CdO [P3m1], Zn substituting for Cd (site 2 of 6), 1 in 24 by GGA-PBEsol => energy of substitution -0.7 eV